{"formula": "ordered Mo0.5W0.5O3", "sg": "P4mm", "case": "v_Mo^0, 32-atom cell", "xc": "r2SCAN", "remark": "doubtful: the moment doesn't fit the electron count, so bands are partly filled on this k-mesh", "total magnetic moment per cell [μB]": 0.630, "maximum site-projected spin moment [μB]": 0.093}
{"formula": "MgCu5 intermetallic", "sg": "C2/m", "case": "(100) face, 3.9 Å film", "xc": "r2SCAN+D3(BJ)-ATM", "work function [eV]": 4.40}
{"formula": "HgTl", "case": "(110) film, about 11 Å thick, with Li for the outermost Hg", "xc": "HSE06", "work function [eV]": 3.40}
{"formula": "ordered YP0.8Sb0.2(11-20) surface", "sg": "R-3m", "case": "8.0 Å film", "xc": "r2SCAN", "work function [eV]": 3.79}
{"formula": "Sc2MoMn intermetallic", "sg": "P4mm", "case": "(110) face, 4.3 Å film", "xc": "r2SCAN", "mean NN distance [Å]": 2.502, "film thickness measured between the outermost atomic centers [Å]": 2.319, "shortest interatomic contact [Å]": 2.207}
{"formula": "barium thorium silver selenide (Ba2ThAg2Se5)", "sg": "C2/m", "case": "(100) face, 6.3 Å film", "xc": "HSE03", "ionization energy [eV]": 4.12}
{"formula": "Cs2WO2F4(010) surface", "sg": "C2/m", "case": "12.3 Å film", "xc": "PBEsol", "surface energy [J/m²]": 0.18}
{"formula": "Co2NiCuAl4 intermetallic", "sg": "P4/mmm", "case": "Ni_Cu^0, 32-atom cell", "xc": "PBEsol+DMFT", "largest persistent d-electron local moment in the paramagnet [μB]": 0.303, "highest instantaneous on-site magnetic moment of the d electrons [μB]": 1.341}
{"formula": "strontium bismuth oxide (SrBi2O4)", "sg": "C2/m", "case": "Na_Bi (site 2 of 2), 1 in 8", "xc": "rVV10", "remark": "doubtful: the moment doesn't fit the electron count, so bands are partly filled on this k-mesh", "total magnetic moment per cell [μB]": 1.333, "maximum site-projected spin moment [μB]": 0.745}
{"formula": "ordered Zn0.5Hg0.5Se", "sg": "Cm", "xc": "PBEsol", "compression modulus [GPa]": 57}
{"formula": "fluorite-type PtSn2", "sg": "Fm-3m", "case": "vanadium incorporated on the Pt sublattice, 1 in 8", "xc": "HSE06", "remark": "doubtful", "substitution energy [eV]": 1.50}
{"formula": "rhodium platinum germanide (RhPtGe2)", "sg": "Pmn2_1", "xc": "r2SCAN+rVV10", "density of states N(E) averaged over approximately EF ± 0.2 eV [states/eV per atom]": 0.162}
{"formula": "ZrIrCu intermetallic", "sg": "Cmcm", "case": "(100) face, 4.2 Å film", "xc": "PBEsol", "work function [eV]": 4.73}
{"formula": "magnesium yttrium arsenide (Mg2YAs2)", "sg": "P-3m1", "xc": "r2SCAN", "density of states N(E) averaged over approximately EF ± 0.2 eV [states/eV per atom]": 0.316}
{"formula": "cesium sodium scandium hydride (Cs2NaScH6)", "case": "(110) surface slab, about 9 Å thick, with F for the outermost H", "xc": "HSE06", "electron affinity χ [eV]": 1.77}
{"formula": "yttrium nickel antimonide (YNi4Sb2)", "sg": "P4_2/mnm", "case": "(100) face, 11.1 Å film", "xc": "optPBE-vdW", "remark": "doubtful: the cells may differ in a second way, such as a distortion that only some of them made, so their differences needn't come from the stated change", "density of states N(E) averaged over approximately EF ± 0.2 eV [states/eV per atom]": 0.905}
{"formula": "ordered In0.25Al0.75As0.75Sb0.25", "sg": "R3m", "case": "As_i^0, 32-atom cell", "xc": "r2SCAN", "maximum host-atom displacement [Å]": 1.429}
{"formula": "Cs2Po5(001) surface", "sg": "C2/m", "case": "5.3 Å film", "xc": "PET-MAD-S 1.6 (machine-learned potential)", "surface energy [J/m²]": 0.18}
{"formula": "TlHClBr(010) surface", "sg": "Cm", "case": "7.5 Å film", "xc": "HISS", "calculated E_gap [eV]": 4.48}
{"formula": "RuIrCu2Al8 intermetallic", "sg": "C222", "case": "Pb_Al (next to 11 Al, 2 Cu, 1 Ir and 1 Ru), 1 in 24", "xc": "HISS", "density of states N(E) averaged over approximately EF ± 0.4 eV [states/eV per atom]": 0.286}
{"formula": "BaLu2O4", "sg": "I41/amd", "case": "S substituting for O, 1 in 16", "xc": "MACE-MPA-0 (machine-learned potential)", "substitution energy [eV]": 2.82}
{"formula": "Ti5C3Si2", "sg": "C2/m", "xc": "PBEsol", "density of states N(E) averaged over approximately EF ± 0.4 eV [states/eV per atom]": 0.333}
{"formula": "hafnium zirconium tantalum nitride (Hf3Zr4TaN8)", "sg": "R-3m", "case": "Sc_Zr (site 1 of 2), 1 in 8", "xc": "r2SCAN+SOC", "density of states N(E) averaged over approximately EF ± 0.4 eV [states/eV per atom]": 0.311}
{"formula": "Sc4ZrRh5 intermetallic", "sg": "P4/mmm", "case": "(110) face, 4.5 Å film", "xc": "r2SCAN", "mean NN distance [Å]": 2.651, "film thickness measured between the outermost atomic centers [Å]": 2.389, "shortest interatomic contact [Å]": 2.646}